| compound | symmetry | method | average DOS within approximately ±0.2 eV of the Fermi level [states/eV per atom] |
|---|---|---|---|
| tetragonal Zr4Au | I4/mmm, No. 139 | hybrid DFT (HSE06) | 0.783 |